Computed values

Crystal, Space group, System, Functional, Remark, Result, experiment
orthorhombic Pd2CaBaO6, "Amm2, no. 38", -, SevenNet-l3i5+D3(BJ) (machine-learned potential), -, volume 12.6 Å³ per atom, -
tetragonal ZnAl, "I4_1/amd, no. 141", -, PBEsol, -, resistivity from phonons at 300 K (in the basal plane) 3.551 μΩ cm; resistivity from phonons at 300 K (along c) 4.147 μΩ cm; electron-phonon coupling constant λ 0.458; electrons' mean free path at 300 K 16.81 nm, -
Co4Ni, Immm, "+2.4% biaxial strain in the (100) plane, other dimensions held", r2SCAN, -, calculated band gap 0.00 eV, -
rhombohedral CdNa3F6, "R3, no. 146", -, SevenNet-l3i5 (machine-learned potential), -, volume 14.9 Å³ per atom, -
tetragonal SnTaBa2O6, "P4/mmm, no. 123", "+1.5% [110] uniaxial strain, lateral dimensions fixed", TM, -, calculated band gap 0.00 eV, -
Hg4AsP7, P1, -, GW (G0W0@PBE), -, calculated band gap 1.52 eV, -
trigonal Ag2Cu2MgSr, "P-3m1, no. 164", -, PET-OMAD-S (machine-learned potential), without LO-TO splitting, highest zone-center phonon 213 cm⁻¹, -
BaAuGaSn2, I4mm, -, optB86b-vdW, -, density of states within about 0.2 eV of the Fermi level 0.342 states/eV per atom, -
tetragonal Au2SrSi2, "I4/mmm, no. 139", cell parameters taken from LaAu2Si2, optPBE-vdW, -, density of states within about 0.2 eV of the Fermi level 0.298 states/eV per atom, -
orthorhombic B4P2AsSb, "Amm2, no. 38", -, PBEsol, doubtful, electron effective mass 0.32 electron masses, -
monoclinic CdMgTe2, "Cm, no. 8", -, HSE06, -, volume 34.5 Å³ per atom, -
trigonal Zn4CdMgTe6, "P3m1, no. 156", -, r2SCAN, doubtful, lattice thermal conductivity along the c axis at 300 K 4.563 W/(m K), -
8H-SiC, -, at 6 GPa, HSE06, -, calculated band gap 2.65 eV, "SiC (8H, P63mc) at ambient pressure: band gap = 2.86 eV (indirect, exciton gap)"
orthorhombic Pb4SSeTe2, "Pmm2, no. 25", -, PBEsol, -, volume 30.2 Å³ per atom, -
tetragonal Ni3Co, "I4/mmm, no. 139", -, PET-OMat-S (machine-learned potential), without LO-TO splitting, highest zone-center phonon 275 cm⁻¹, -
Rh2In2Sn, P-3m1, +3% biaxial strain in the (0001) plane, HSE06, -, calculated band gap 0.00 eV, -